{"compound": "Nb4InGaB2", "space_group": "P-6m2", "method": "DFT (r2SCAN)", "formation energy [eV per atom]": -0.50}
{"compound": "orthorhombic LaAsS3", "space_group": "Pna21", "method": "DFT (r2SCAN)", "formation energy [eV per atom]": -1.33}
{"compound": "orthorhombic La4Fe", "space_group": "Fdd2", "method": "DFT (r2SCAN)", "formation energy [eV per atom]": 0.15}
{"compound": "monoclinic Ca6Zn2N", "space_group": "P21/c", "method": "DFT (r2SCAN)", "formation energy [eV per atom]": -0.41}